Calculated properties

W2CO (space group #156), (11-20) slab, 4.4 Å film
functional: PBEsol
surface energy: 1.7 J/m²

ordered CdS0.4Se0.4Te0.2 (space group #119), (100) slab, 8.6 Å film
functional: PBE+D3
remark: doubtful: it includes the strain energy of another functional's geometry
surface energy: 0.4 J/m²

W3Mo (space group P21/m), (010) surface, 8.9 Å film
functional: PBEsol
surface energy: 3.4 J/m²

ordered LiTa0.5Nb0.5N2 (space group #12), (010) slab, 4.6 Å film
functional: LDA
surface energy: 2.8 J/m²

Tl2VCS (space group #187), (11-20) slab, 3.5 Å film
functional: MACE-MPA-0 (machine-learned potential)
surface energy: 0.7 J/m²

CoNi2Cu3 (space group #47), (110) slab, 6.2 Å film
functional: MACE-MPA-0 (machine-learned potential)
surface energy: 1.6 J/m²

VReB4 (space group #187), (11-20) slab, 4.3 Å film
functional: PBEsol
surface energy: 3.7 J/m²

Zr3CN2 (space group #139), (001) slab, 13.8 Å film
functional: PBEsol
surface energy: 1.4 J/m²

Cs2Te (space group #62), (001) slab, 11.4 Å film
functional: PBEsol
surface energy: 0.2 J/m²

hexagonal GeO2, (0001) slab, 5.7 Å film
functional: PET-OMAD-S+D3(BJ) (machine-learned potential)
surface energy: 1.9 J/m²

NiAs-type AlAs, (11-20) slab, 3.7 Å film
functional: PBE
remark: doubtful: it includes the strain energy of another functional's geometry
surface energy: 0.2 J/m²

AuCu3Sn4 (space group P-3m1), (10-10) surface, 10.8 Å film
functional: MACE-MPA-0 (machine-learned potential)
surface energy: 0.6 J/m²